According to r2SCAN, PbPr₂Zn₅ in Cmcm has a R(450 nm) of 57 %, a R(550 nm) of 51 %, a R(633 nm) of 50 % and a R(650 nm) of 51 %.
At the r2SCAN level, Ca₅LaZn₆ in Cmmm shows a R(450 nm) of 55 %, a R(550 nm) of 62 %, a R(633 nm) of 59 % and a R(650 nm) of 58 %.